Computed values

Calculations on N on O's site with added H near the interface of amorphous Al2O3 on β-Ga2O3(-201) (3.3 Å into the β-Ga2O3 from interface 1) with TASK (remark: one site in one model; a metastable level in HSE06; the passivant doesn't stay bonded at the defect; the same calculation in HSE06 missed its lab check) yield an E(+2/+1) − E_V(β-Ga2O3) of 0.58 eV.

With HSE, we obtain for an O vacancy near the interface of amorphous SiO2 on β-Ga2O3(-201) (3.1 Å into the amorphous SiO2 from interface 2, at a site bonded to 2 Si) (remark: one site in one model; includes a wider rearrangement of the stack; its rebonding leaves an atom further out short of a bond; not converged with the cell's size; this method missed its lab check) an E(+2/0) − E_V(β-Ga2O3) of 3.07 eV, a transition level below conduction band of β-Ga2O3 (+2/0) of 1.12 eV, a thermodynamic transition level ε(+2/0) relative to the valence band maximum of amorphous SiO2 of 3.52 eV and a thermodynamic transition level (+2/0), energy below the conduction band minimum of amorphous SiO2 of 3.95 eV.